According to r2SCAN+D3(BJ), C2H6Br5SeTa (Cmc21) (-0.8% biaxial strain in the (100) plane) has a cell volume per atom of 20 Å3/atom.
According to PET-OMat-S (machine-learned potential), RbNbBr3 (P63/mmc) has a cell volume per atom of 32 Å3/atom.
At the DFT-r2SCAN level, ordered AlAs0.75Sb0.25 (R3m) shows a cell volume per atom of 24 Å3/atom.
At the DFT (LDA) level, Cd3Zn3S2Se4 (P3m1) shows a cell volume per atom of 23 Å3/atom.